Calculations on rocksalt europous oxide with DFT-HSE06 yield a magnetic moment per atom of 3.50 μ_B/atom. In the lab, it shows a saturation moment per atom of 3.4 μB (NaCl type, 0 K).
Calculations on CuHgCl3 (space group C2/c) with r2SCAN+rVV10 yield a calculated density of 5.37 g/cc, an energy relative to competing phases of 35 meV/atom and a cohesion energy of 2.50 eV per atom.
Calculations on NdAsO4 (neodymium orthoarsenate) (space group I4_1/amd) with DFT-PBEsol yield a formation enthalpy of -2.39 eV per atom.
With DFT-r2SCAN, we obtain for LaLuO3 (lanthanum lutetium oxide) (space group R3c) a theoretical band-gap energy of 4.65 eV. Experimentally, LaLuO3 (perovskite, Pnma) has an optical gap of 5.6 eV.